Simulation summary

Compound; Space group; System; Functional; Remark; Result; measured
MgY2Sc; P4mm; (110) surface, 9.9 Å film; HSE; doubtful: it includes the strain energy of another functional's geometry; E_surf 0.97 J m-2; -
Cu3AsSe4; I-42m; substitutional Ge on the Cu site (GeCu) (site 2 of 2), 1 in 12; optPBE-vdW; -; substitutional energy 0.49 eV; -
Y3RhGa3Sn2(10-10) slab; P-62m; 12.4 Å film; N12; -; calculated band gap E_g 0.00 eV; -
AlBN2(11-20) slab; R3m; 8.5 Å film; LAK; -; ionization potential 5.24 eV; -
Ba2LiAgCu2As4; P-4m2; -; r2SCAN+SOC; -; density of states within about 0.4 eV of the Fermi energy 0.366 states/eV per atom; -
dicobalt germanide (Co2Ge); P4/nmm; -; PBEsol+DMFT; -; calculated band gap E_g 0.00 eV; Co2Ge (hexagonal, P63/mmc): band gap 0 eV (metallic, no gap)
beta-thorium disilicide; -; neutral Th monovacancy (VTh), 24-atom cell, Si-rich; HSE; doubtful: it includes the strain energy of another functional's geometry; defect formation energy 2.41 eV; -
AgInZrTe3; P-1; substitutional P on the Te site (PTe) (3-fold site), 1 in 18; PET-OMat-S (machine-learned potential); -; substitutional energy 0.60 eV; -
Ra2CaWO6; Fm-3m; -; r²SCAN; -; cell volume per atom 15.5 Å³/atom; -
Pt3Cu(110) slab; P4/mmm; 3.9 Å film; GGA-PBEsol; -; workfunction 5.67 eV; -
ZrTiSn(001) slab; I4/mmm; 7.8 Å film; DFT-LDA; -; total magnetic moment per atom 0.05 Bohr magnetons per atom; -
Cu2NiZnTe4; I-42m; substitutional Se on the Te site (SeTe), 1 in 16; DFT-LDA; -; density of states within about 0.4 eV of the Fermi energy 0.710 states/eV per atom; -
Ba2MgAg3Sn4; P-4m2; neutral Ag monovacancy (VAg) (5-fold site), 30-atom cell, from the pure elements; SG4; doubtful: it includes the strain energy of another functional's geometry; defect formation energy 1.02 eV; -
La2PdNiSb2(11-20) slab; P-6m2; 4.5 Å film; GGA-PBEsol; -; ionization potential 3.95 eV; -
In7P3As4; Imm2; neutral H interstitial, 28-atom cell, from the pure elements; PET-OMAD-S (machine-learned potential); -; defect formation energy 0.80 eV; -
Pt2Se3Te; Pm; sheet, 2 layers; r2SCAN+D3(BJ)+SOC; doubtful; ionization potential 4.38 eV; -
NbWO4(110) slab; I4_1md; 9.8 Å film; HISS; doubtful: it includes the strain energy of another functional's geometry; E_surf 1.14 J m-2; -
Ta2MoN3(11-20) slab; P-6m2; 4.4 Å film; GGA-PBEsol; -; workfunction 4.11 eV; -
Ag4Al3GaSe8; P1; -; DFT-LDA; doubtful: it includes the strain energy of another functional's geometry; formation energy from the elements -0.51 eV/atom; -
SnSTe; I4_1md; -; SCAN+rVV10; -; density of states within about 0.4 eV of the Fermi energy 0.339 states/eV per atom; -
Zr5Te6; P-3m1; substitutional Br on the Te site (BrTe) (site 3 of 3), 1 in 18; r2SCAN+SOC; -; density of states within about 0.4 eV of the Fermi energy 0.554 states/eV per atom; -
BaAuZnIn(11-20) slab; R3m; 4.5 Å film; optPBE-vdW; doubtful: it includes the strain energy of another functional's geometry; E_surf 0.60 J m-2; -
Ru2IrSi3; P4/mmm; (110) surface, 6.3 Å film; HSEsol; -; calculated band gap E_g 0.00 eV; -
Mg3ZrCu8; P3m1; substitutional Fe on the Cu site (FeCu) (site 1 of 4), 1 in 24; DFT-LDA; doubtful: it includes the strain energy of another functional's geometry; substitutional energy 1.08 eV; -
Hf3Ti2S5Se5; Cm; isolated sheet, 2 layers; HSE12; -; calculated lowest direct bandgap 1.087 eV; -
Ga2Al3(10-11) slab; R-3m; 7.5 Å film; r2SCAN+SOC; doubtful: it includes the strain energy of another functional's geometry; E_surf 0.72 J m-2; -
BaCaF2(10-10) slab; R-3m; 6.3 Å film; r²SCAN; doubtful; workfunction 2.34 eV; -
Cs2AlHF4; P4/mmm; -; GGA-PBEsol; doubtful; hole effective mass (harmonic mean over directions) 4.470 m₀; -
TaCo2B4(001) slab; Immm; 18.5 Å film; HSE; -; calculated band gap E_g 0.00 eV; -
cadmium oxide (CdO); P6_3mc; neutral interstitial Cd (Cd_{i}), 32-atom cell, O-rich; HSE; doubtful: it includes the strain energy of another functional's geometry; defect formation energy 4.74 eV; -
TiNi2Al5; I4/mmm; -; HSE; -; cell volume per atom 13.7 Å³/atom; -
PoSbBr; P3m1; isolated sheet, 4 layers; HSE06+D3(BJ); doubtful; workfunction 6.81 eV; -